Calculated properties

Q: What does DFT (r2SCAN) give for CrRh$_{2}$Te$_{4}$ (C2/m)?
A: The second-order elastic constant C$_{44}$ is 45.2 GPa, the second-order elastic constant C$_{55}$ is 35.7 GPa, the second-order elastic constant C$_{66}$ is 34.0 GPa, the second-order elastic constant C$_{15}$ is -20.7 GPa, the second-order elastic constant C$_{25}$ is -0.5 GPa and the second-order elastic constant C$_{35}$ is -8.6 GPa.

Task: estimate the hybrid DFT (HSE06) result for Ca$_{2}$MnSe$_{3}$ (Pnma).
Answer: calculated E$_{gap}$ 2.72 eV

Q: What does DFT (r2SCAN) give for SrPdAl$_{3}$ (I4mm)?
A: The average interband ε₂ between 800 and 2500 nm is 34.

Task: estimate the r²SCAN+rVV10 result for KAlP2S6 (Fdd2).
Answer: P–S nearest-neighbor distance 2.02 angstrom, Al–S nearest-neighbor distance 2.39 angstrom and K–S nearest-neighbor distance 3.06 angstrom

Q: What does DFT (r2SCAN) give for YbYV2O8 (I-4m2)?
A: The effective mass of holes in the a–b plane is 45 m_e and the hole effective mass along the c axis is 18 m_e.

Task: estimate the r²SCAN+rVV10 result for AgAu$_{2}$SnTe$_{4}$ (I$\bar{4}$2m).
Answer: per-atom electron population of the occupied Sn(5p) states 2.2, per-atom electron population of the occupied Te(5s) states 1.8, tellurium 5s band centre (filled states only, Fermi level at zero) -11.60 eV, per-atom electron population of the occupied Te(5p) states 4.4 and tellurium 5p band centre (filled states only, Fermi level at zero) -3.06 eV

Task: estimate the DFT (r2SCAN) result for SrBi$_{2}$ZrO$_{6}$ (R3).
Answer: calculated E$_{gap}$ 3.54 eV

Q: What does DFT (r2SCAN) give for La$_{4}$GeSiN (Cmcm)?
A: The PDOS(E$_{F}$) of lanthanum 5d orbitals per eV per atom of La is 0.63, the PDOS(E$_{F}$) of lanthanum 4f orbitals per eV per atom of La is 0.073, the PDOS(E$_{F}$) of germanium 4s orbitals per eV per atom of Ge is 0.005, the PDOS(E$_{F}$) of germanium 4p orbitals per eV per atom of Ge is 0.11, the PDOS(E$_{F}$) of silicon 3p orbitals per eV per atom of Si is 0.13 and the PDOS(E$_{F}$) of nitrogen 2p orbitals per eV per atom of N is 0.042.